1. monoclinic Sr2VO(AsO4)2 (#9): r2SCAN+U hole effective mass at 3° from [10−1] 4.1 mₑ
2. tetragonal UIrGa5 (#123): r2SCAN uranium 6d density of states at the Fermi energy per eV per uranium atom 0.11, uranium 5f density of states at the Fermi energy per eV per uranium atom 0.68, iridium 5d density of states at the Fermi energy per eV per iridium atom 0.099, gallium 4s density of states at the Fermi energy per eV per gallium atom 0.009, gallium 4p density of states at the Fermi energy per eV per gallium atom 0.063
3. monoclinic Hg2Mn3O8 (#12): r2SCAN+U shifted to the HSE06 gap refractive index at 589 nm nearly normal to the bc plane 2.61, refractive index at 589 nm for light polarized along b 2.68, index of refraction at 589 nm for light polarized 8° from the c-axis 2.75
4. trigonal TlMnInBr6 (#163): r2SCAN+U+rVV10 shifted to the HSE06 gap optical absorption edge at 1 μm⁻¹ (direct transitions only) 3.25 eV, calculated absorption onset relative to the band gap 0.24 eV, optical absorption edge at 10 μm⁻¹ (direct transitions only) 4.28 eV, linear absorption coefficient (direct transitions, 589 nm) 0.00 per μm, ideal PCE at 0.5 μm absorber thickness (direct transitions only) 2.3 %
5. triclinic K2MgSi3O8 (#1): r2SCAN heat of formation -2.87 eV atom⁻¹
6. hexagonal FeCo6Ga (#187): r2SCAN λ_dip (reflectance) 610 nm, reflectivity at the bottom of the spectral dip 62 %
7. rhombohedral Sr3Y3MgS8 (#166): r2SCAN+rVV10 small-sphere absorption in water over the 400–700 nm range 1.0 μm²/μm³, small-sphere absorption in water over the 700–1350 nm range 5.6 μm²/μm³
8. Li3RhF6 (R-3): r2SCAN + spin-orbit coupling SOC-induced valence-band spin splitting 0.00 meV, valence-band spin-splitting strength αv 0.00 eV Å, magnitude of the conduction-band spin splitting 0.00 meV, conduction-band spin-splitting coefficient α 0.00 eV Å